{"formula": "PtSrGe", "sg": "P213", "xc": "r²SCAN", "E_form [eV/atom]": -1.00}